DFT results

| Formula | Case | Functional | Remark | Result |
|---|---|---|---|---|
| MeSO3H adsorbed on bare Co(0001) | coverage 1.19 per nm², intact | vdW-DF2 | at best metastable, as a reacted form is lower in r2SCAN+rVV10 | shortest bond from adsorbate O to surface Co 2.31 Å |
| H2O adsorbate on the Co/Si-terminated CoSi(100) facet | - | rev-vdW-DF2 | - | shortest O–Co bond length between adsorbate and surface 2.10 Å; O–H bond length in the adsorbate 0.98 Å |